Simulation summary

| Compound | Space group | Case | Functional | Remark | Result |
|---|---|---|---|---|---|
| Janus MoSSe | - | fixed GeSSe cell | r2SCAN+rVV10 | doubtful | density of states within about 0.2 eV of the Fermi level 0.400 states/eV per atom |
| beta-molybdenum digermanide | - | - | rSCAN | - | density of states within about 0.2 eV of the Fermi level 0.167 states/eV per atom; mean Fermi velocity 4.175 10⁵ m/s |
| ZrWN2 | P-3m1 | - | r²SCAN | - | density of states within about 0.2 eV of the Fermi level 0.281 states/eV per atom |
| Mg2Sn2Zn | P2/c | - | rev-vdW-DF2 | doubtful | density of states within about 0.2 eV of the Fermi level 0.372 states/eV per atom |
| hcp indium | - | - | vdW-DF | - | density of states within about 0.2 eV of the Fermi level 0.491 states/eV per atom |
| GeS | P63mc | - | LDA | - | density of states within about 0.2 eV of the Fermi level 0.083 states/eV per atom |
| Co3GeSi2 | Cmmm | biaxial ε_∥ = +1%, (010) plane | PBEsol | - | density of states within about 0.2 eV of the Fermi level 0.869 states/eV per atom; spin polarisation near the Fermi level -52.56 %; largest spin moment on one atom 0.559 μB; energy relative to the unstrained cell 1.481 meV/atom; mean in-plane stress, positive in tension 2.108 GPa |
| zirconium ditelluride | P-3m1 | under biaxial strain of +3% in the (0001) plane, other dimensions fixed | rev-vdW-DF2 | - | density of states within about 0.2 eV of the Fermi level 0.290 states/eV per atom; mean Fermi velocity 4.375 10⁵ m/s |
| Al2BN4Sb | Cm | under 5 GPa | PBEsol | - | density of states within about 0.2 eV of the Fermi level 0.114 states/eV per atom |
| Nb2PdSe6 | - | two-dimensional (2D) nanosheet | PBEsol | - | density of states within about 0.2 eV of the Fermi level 0.214 states/eV per atom |
| AsNb4P3 | C2 | +1.5% shear, axes [001] and [010] | PBEsol | doubtful | density of states within about 0.2 eV of the Fermi level 0.125 states/eV per atom |
| Ga2Ge2Te5 | P-3m1 | fixed Ge2Sb2Te5 cell | rVV10 | doubtful | density of states within about 0.2 eV of the Fermi level 0.431 states/eV per atom |
| CrMo2Sc | P2/m | biaxial ε_∥ = -1%, (100) plane | PBE | - | density of states within about 0.2 eV of the Fermi level 1.062 states/eV per atom; mean Fermi velocity 3.510 10⁵ m/s; energy relative to the unstrained cell 2.359 meV/atom; mean in-plane stress, positive in tension -2.454 GPa |
| Al2As2Li3 | C2/m | - | LAK | - | density of states within about 0.2 eV of the Fermi level 0.234 states/eV per atom |
| NiAs-type molybdenum mononitride | - | - | r²SCAN | - | density of states within about 0.2 eV of the Fermi level 0.446 states/eV per atom; mean Fermi velocity 7.379 10⁵ m/s |
| CoRu5 | P-6m2 | - | optB88-vdW | - | density of states within about 0.2 eV of the Fermi level 0.919 states/eV per atom; spin polarisation near the Fermi level -2.19 %; largest spin moment on one atom 1.084 μB |